Calculated properties

Crystal	System	Functional	Nearest-neighbour B–Ru spacing (minimum) [Å]	Bader charge of the B solute [e]	GB expansion along the plane normal, referenced to the clean GB [Å]
B-doped (10-12)[1-210] symmetric tilt grain boundary in hcp Ru	interstitial, 1.46 solute atoms per nm²	r2SCAN	2.03	-0.11	0.08